Computed values

SrAg2PbCl6 (space group R-3) by r²SCAN with spin–orbit coupling → magnitude of the valence-band spin splitting 0.00 meV, VB spin-splitting coefficient α 0.00 eV Å, spin-orbit-induced spin splitting in the conduction band 0.00 meV, conduction band spin splitting parameter α_c 0.00 eV Å
CsAs2Se4 (space group P-1) by r²SCAN with spin–orbit coupling → magnitude of the valence-band spin splitting 0.00 meV, VB spin-splitting coefficient α 0.00 eV Å, spin-orbit-induced spin splitting in the conduction band 0.00 meV, conduction band spin splitting parameter α_c 0.00 eV Å
Ba2H3F (space group Pmc21) by r²SCAN with spin–orbit coupling → magnitude of the valence-band spin splitting 25 meV, VB spin-splitting coefficient α 0.10 eV Å, spin-orbit-induced spin splitting in the conduction band 0.00 meV
C6H7BrO4 (space group P-1) by r²SCAN with spin–orbit coupling → magnitude of the valence-band spin splitting 0.00 meV, VB spin-splitting coefficient α 0.00 eV Å, spin-orbit-induced spin splitting in the conduction band 0.00 meV, conduction band spin splitting parameter α_c 0.00 eV Å